DFT results

crystal; system; method; remark; NQCC C_Q for ¹⁷O [MHz]
non-crystalline InGaZnO4 formed by cooling at 270 kelvin per picosecond; O atom (bonded to 2 Ga and 1 Zn at 1.81 to 1.94 Å), defect-free, quenched sample 6; LAK on r2SCAN geometries; "such values missed their lab check; a learned potential made the glass"; 3.89